Calculated properties

According to PBEsol+U, N substituting for O (next to 1 W) in WMoO6 (space group P4mm) (1 in 24) has a total spin magnetic moment of the cell of 1 Bohr magnetons and a largest local magnetic moment (spin contribution) of 0.379 Bohr magnetons.
At the PBE level, a neutral N interstitial in AlN (space group Fm-3m) (32-atom cell) shows a total spin magnetic moment of the cell of 1 Bohr magnetons and a largest local magnetic moment (spin contribution) of 0.220 Bohr magnetons.
At the PBEsol level, the Ge_Co defect in 2H-AgCoO2 (1 out of 8) (remark: doubtful) shows a total spin magnetic moment of the cell of 0.301 Bohr magnetons and a largest local magnetic moment (spin contribution) of 0.046 Bohr magnetons.
According to PBEsol+D3, a neutral As vacancy (site 3 of 3) in Ga5As3Sb2 (space group Cm) (30-atom cell) (remark: doubtful) has a total spin magnetic moment of the cell of 0.001 Bohr magnetons and a largest local magnetic moment (spin contribution) of 0.000 Bohr magnetons.
According to PBEsol, a neutral H vacancy in γ-MgH2 (space group Pbcn) (24-atom cell) (remark: doubtful) has a total spin magnetic moment of the cell of 0.000 Bohr magnetons and a largest local magnetic moment (spin contribution) of 0.000 Bohr magnetons.
According to PBEsol, In substituting for Sn in γ-SnF2 (space group P41212) (25% In) has a total spin magnetic moment of the cell of 1 Bohr magnetons and a largest local magnetic moment (spin contribution) of 0.426 Bohr magnetons.
At the PBEsol+D3 level, the Ge_Ga defect (site 2 of 2) in ZnGa2Se4 (space group I-4) (10% Ge doping, +3% biaxial strain in the (001) plane) (remark: doubtful) shows a total spin magnetic moment of the cell of 0.246 Bohr magnetons and a largest local magnetic moment (spin contribution) of 0.030 Bohr magnetons.
According to AM05, the V_Zn[0] defect in ilmenite-type ZnTiO3 (40-atom supercell) has a total spin magnetic moment of the cell of 1.992 Bohr magnetons and a largest local magnetic moment (spin contribution) of 0.145 Bohr magnetons.